Computed values

Formula  Symmetry  Theory  Result
orthorhombic scandium platinum phosphide ScPtP  Pnma  DFT-r2SCAN  LSPR quality factor −ε′/ε″ (λ = 532 nm) 0.00; 532 nm reflectivity 50 %; daylight transmittance at a film thickness of 10 nm 20 %
tetragonal indium monotelluride  -  r²SCAN+rVV10  LSPR quality factor −ε′/ε″ (λ = 532 nm) 0.00; 532 nm reflectivity 47 %; daylight transmittance at a film thickness of 10 nm 26 %; reflectance difference between polarizations at 532 nm 3 points
OsTe2  Pa-3  DFT-r2SCAN  LSPR quality factor −ε′/ε″ (λ = 532 nm) 0.00; 532 nm reflectivity 46 %; daylight transmittance at a film thickness of 10 nm 26 %